Q: What does LC-ωPBE+SOC give for Ca2AuP (space group R3m)?
A: The compression modulus is 38 GPa.

Q: What does HSE06 hybrid DFT give for Ti4InN2S (space group P-6m2)?
A: The compression modulus is 160 GPa.

Q: What does HSE06 hybrid DFT give for MgIn2 (space group No. 139)?
A: The compression modulus is 40 GPa.

Q: What does r2SCAN meta-GGA give for BaAu2 (space group No. 191)?
A: The compression modulus is 51 GPa.

As measured, LaS (Fm-3m) has a bulk modulus of 89 GPa.
Task: estimate the r2SCAN meta-GGA result for rocksalt LaS.
Answer: compression modulus 85 GPa

Task: estimate the r2SCAN meta-GGA result for CaCdGa3 (space group I-4m2).
Answer: compression modulus 59 GPa

Q: What does r2SCAN+D3(BJ) give for ordered Mo0.25W0.75Se1.75Te0.25 (space group No. 156)?
A: The compression modulus is 52 GPa.

Task: estimate the PET-OMAD-S (machine-learned potential) result for Pt3AgIn2 (space group No. 123).
Answer: compression modulus 161 GPa

Q: What does EAM (force field) give for gamma′-TaCo3?
A: The compression modulus is 225 GPa.

Task: estimate the PET-OMat-S (machine-learned potential) result for Fe3Ni7 (space group No. 12).
Answer: compression modulus 169 GPa

Q: What does PET-OMAD-S (machine-learned potential) give for Zn2TiTe4 (space group I-42m)?
A: The compression modulus is 26 GPa.

Task: estimate the r2SCAN meta-GGA result for ScRhH6 (space group No. 166).
Answer: compression modulus 91 GPa